Simulation summary

Q: What does DFT (LDA) give for a (11-20) slab of HfZr2S6 (space group P-3m1, No. 164) (7.0 Å thin film)?
A: The electron affinity (EA) is 4.85 eV.